Computed values

Within ωB97M-V/C-PCM//B3LYP-D4, the reaction in which HF$_2$⁻ cleaves the Ti–N bond of Ti(OH)$_3$-NH$_2$, a model fragment of an oxidised titanium nitride surface, in an aqueous medium (3 added explicit waters, c(etchant) = 1 mol/L, via initial addition of the new group to the metal) (remark: this method missed its lab check; the metal has fewer neighbors than in many solids, so may react far more easily than its film; the metal may hold too few waters; ωB97M-V's barriers on metals are below measured ones) is found to have a Gibbs energy barrier at 25 °C (largest rise from the reactants or any minimum reached first) of 21.7 kJ/mol and a log10 of the Eyring rate per bond in s⁻¹ (25 °C, 1 mol/L of etchant) of 9.0.
Within r2SCAN-D4/SMD//B3LYP-D4, the aqueous cleavage of the Si-Si bond of Si(SiH3)3-SiH3 (a cluster model of silicon) by F⁻ with NH4⁺ (3 further explicit waters, etchant at 1 mol/L, its parts already together, direct path with no adduct) (remark: this method missed its lab check) is found to have a Gibbs energy barrier at 25 °C (largest rise from the reactants or any minimum reached first) of 142.6 kJ/mol and a log10 of the Eyring rate per bond in s⁻¹ (25 °C, 1 mol/L of preassociated etchant) of -12.2.
the aqueous cleavage of the W-O bond of WO2(OH)-OWO2OH (a cluster model of WO3) by OH⁻ (2 further explicit waters, etchant at 1 mol/L, hydrolysis) was studied in ωB97M-V/C-PCM//B3LYP-D4 (remark: this method missed its lab check; rough, as its top isn't a saddle; the metal has fewer neighbors than in many solids, so may react far more easily than its film; the metal may hold too few waters; ωB97M-V's barriers on metals are below measured ones; forms with a further bridge, which can be much lower, were left out), where its Gibbs energy barrier at 25 °C (largest rise from the reactants or any minimum reached first) equals 22.3 kJ/mol and its log10 of the Eyring rate per bond in s⁻¹ (25 °C, 1 mol/L of etchant) equals 8.9.
neutral Si–N hydrolysis of Si(OH)$_3$-NHSiH$_3$ (Si3N4 cluster model) in water (no explicit water beyond the model, etchant concentration 1 mol·L⁻¹, secondary associative path (not the lowest found)) was studied in PBE0-D3(BJ)/SMD//B3LYP-D4 (remark: this method missed its lab check; ωB97M-V's Si-N barriers are far below those from measured etch rates), where its Gibbs energy barrier at 25 °C (largest rise from the reactants or any minimum reached first) equals 123.5 kJ/mol.
F⁻ attack on a Si(OSiH$_3$)(OH)$_2$-OSiH$_3$ cluster representing SiO$_2$ with Si–O bond rupture in aqueous medium (no extra explicit waters, [etchant] = 1 mol/L, by an associative mechanism) was studied in PBE0-D3(BJ)/SMD//B3LYP-D4 (remark: this method missed its lab check; with so few waters the barrier may be far off), where its Gibbs energy barrier at 25 °C (largest rise from the reactants or any minimum reached first) equals 41.0 kJ/mol and its log10 of the Eyring rate per bond in s⁻¹ (25 °C, 1 mol/L of etchant) equals 5.6.
Within PBE0-D3(BJ)/SMD//B3LYP-D4, the aqueous cleavage of the Ge-H bond of GeH3-H by water (helped by NH3) (3 further explicit waters, etchant at 1 mol/L, direct path with no adduct) (remark: this method missed its lab check; ωB97M-V's barriers for Ge and SiGe are far above those from measured etch rates) is found to have a Gibbs energy barrier at 25 °C (largest rise from the reactants or any minimum reached first) of 137.3 kJ/mol and a log10 of the Eyring rate per bond in s⁻¹ (25 °C, 1 mol/L of etchant) of -11.3.
the aqueous cleavage of the Ga-O bond of Ga(OH)2(H2O)-OGa(OH)2(H2O) (a cluster model of Ga2O3) by acetic acid (3 further explicit waters, etchant at 1 mol/L, a path on which the metal first binds the new group) was studied in ωB97M-V/SMD//B3LYP-D4 (remark: this method missed its lab check; the metal has fewer neighbors than in many solids, so may react far more easily than its film; the metal may hold too few waters; ωB97M-V's barriers on metals are below measured ones; forms with a further bridge, which can be much lower, were left out), where its Gibbs energy barrier at 25 °C (largest rise from the reactants or any minimum reached first) equals 54.4 kJ/mol and its log10 of the Eyring rate per bond in s⁻¹ (25 °C, 1 mol/L of etchant) equals 3.3.
Mo-O bond breaking by H$_3$PO$_4$(aq) in MoO$_3$ modeled as a MoO$_2$(OH)-OMoO$_2$OH cluster (3 added explicit waters, c(etchant) = 1 mol/L, via initial addition of the new group to the metal) was studied in PBE0-D3(BJ)/SMD//B3LYP-D4 (remark: this method missed its lab check; the metal has fewer neighbors than in many solids, so may react far more easily than its film; the metal may hold too few waters; ωB97M-V's barriers on metals are below measured ones; forms with a further bridge, which can be much lower, were left out), where its Gibbs energy barrier at 25 °C (largest rise from the reactants or any minimum reached first) equals 36.0 kJ/mol and its log10 of the Eyring rate per bond in s⁻¹ (25 °C, 1 mol/L of etchant) equals 6.5.
the aqueous cleavage of the Si-O bond of Si(OSiH3)(OH)2-OSiH3 (a cluster model of SiO2) by water (6 further explicit waters, in pure water, an alternative to the lowest path found, associative path) was studied in PBE0-D3(BJ)/SMD//B3LYP-D4 (remark: this method missed its lab check), where its Gibbs energy barrier at 25 °C (largest rise from the reactants or any minimum reached first) equals 73.3 kJ/mol.
Within PBE0-D3(BJ)/SMD//B3LYP-D4, Hf–O bond cleavage by H$_3$PO$_4$ in the hafnium silicate cluster model Hf(OH)$_3$-OSi(OH)$_3$ in aqueous solution (3 added explicit waters, c(etchant) = 1 mol/L, via initial addition of the new group to the metal) (remark: this method missed its lab check; the metal has fewer neighbors than in many solids, so may react far more easily than its film; the metal may hold too few waters; ωB97M-V's barriers on metals are below measured ones; forms with a further bridge, which can be much lower, were left out) is found to have a Gibbs energy barrier at 25 °C (largest rise from the reactants or any minimum reached first, even off the path) of 52.1 kJ/mol and a log10 of the Eyring rate per bond in s⁻¹ (25 °C, 1 mol/L of etchant) of 3.7.
the aqueous cleavage of the Si-O bond of SiF-O at a corner of the prism Si6O9, on the edge between its two triangles, whose other corners bear H (a cluster model of SiO2) by water (helped by H3PO4) (explicit solvation by 3 further H2O, 1 mol dm⁻³ etchant, by an associative mechanism) was studied in PBE0-D3(BJ)/SMD//B3LYP-D4 (remark: this method missed its lab check), where its Gibbs energy barrier at 25 °C (largest rise from the reactants or any minimum reached first) equals 63.7 kJ/mol and its log10 of the Eyring rate per bond in s⁻¹ (25 °C, 1 mol/L of etchant) equals 1.6.
Within r2SCAN-D4/SMD//B3LYP-D4, the oxidation of the Si-Si bond in the silicon cluster model SiH$_2$F-SiH$_3$ by aqueous H$_2$O$_2$/HF (3 additional explicit water molecules, 1 M preassociated etchant, single-step oxidation) (remark: this method missed its lab check) is found to have a Gibbs energy barrier at 25 °C (largest rise from the reactants or any minimum reached first) of 39.4 kJ/mol and a log10 of the Eyring rate per bond in s⁻¹ (25 °C, 1 mol/L of preassociated etchant) of 5.9.